Simulation summary

N-decorated O vacancy near the interface of amorphous Al2O3 on amorphous InGaZnO4 (depth in a-Al2O3 = 0.4 Å, relative to interface 2) was studied in HSE (remark: one site in one model; includes a wider rearrangement of the stack; not checked against measurements), where its nitrogen binding energy (positive when bound, relative to the free atom) for a charge-conserving reaction at q = +1 equals 4.16 eV.

Within r²SCAN, an O vacancy with added N near the interface of amorphous HfO2 on amorphous InGa3Zn2O8 (0.2 Å into the amorphous HfO2 from interface 1) (remark: one site in one model; includes a wider rearrangement of the stack; a lower structure may be missing; not checked against measurements) is found to have a nitrogen binding energy (positive when bound, relative to the free atom) for a charge-conserving reaction at q = +2 of 2.95 eV and an energy required to remove the N atom to a free atom, with the Fermi level at the CBM of amorphous InGa3Zn2O8 of 3.27 eV.

N-decorated O vacancy near the interface of amorphous HfO2 on amorphous InGaZn4O7 (depth in a-HfO2 = 1.0 Å, relative to interface 1) was studied in r²SCAN (remark: one site in one model; the defect moves or rebonds away from this site; a lower structure may be missing; a nearby site is lower; a lower state of another sort isn't counted; includes a wider rearrangement of the stack; not checked against measurements), where its binding energy of N relative to a free N atom (positive if bound), Fermi level at the VBM of amorphous InGaZn4O7 equals 2.09 eV.

an O vacancy with added N near the interface of amorphous Al2O3 on bixbyite In2O3(001) (4.7 Å into the bixbyite In2O3 from interface 1) was studied in r²SCAN (remark: one site in one model; not checked against measurements), where its nitrogen binding energy (positive when bound, relative to the free atom) for a charge-conserving reaction at q = +2 equals 0.99 eV, its nitrogen binding energy (positive when bound, relative to the free atom) for a charge-conserving reaction at q = +1 equals 2.58 eV, its nitrogen binding energy (positive when bound, relative to the free atom) for a charge-conserving reaction at q = 0 equals 3.97 eV, its binding energy relative to an isolated N atom (positive when bound) with the Fermi level at the valence band maximum of bixbyite In2O3 equals 0.99 eV, its BE w.r.t. free N atom (positive = bound, midgap EF in bixbyite In2O3) equals 1.96 eV and its Eb vs. free N atom (EF = Ec of bixbyite In2O3, > 0 if bound) equals 4.04 eV.